DFT results

* rhombohedral Pb21V7O27(PO4)7Te [R3]: HSE06 hybrid DFT calculated band gap 3.32 eV
* hexagonal Zr9N10 [P63/mmc]: DFT (PBEsol) magnetization M 0.00 Bohr magnetons per atom
* rhombohedral MgSn2WO6 [R3], In on the Sn site (In_Sn): the study of a defect (r2SCAN+rVV10, against HSE06's band edges, with one trapped carrier's self-interaction removed) dopant formation energy at mid-gap 0.55 eV
* monoclinic K2Zn3H8 [P21/c]: HSE06 hybrid DFT calculated smallest direct gap 4.71 eV